{"formula": "sodium indium tungsten oxide (NaInW2O8)", "sg": "P2", "xc": "r2SCAN meta-GGA", "energy difference ΔE with respect to the P2/c arrangement having 0% dissimilar-atom pairs [meV/atom]": 5.688}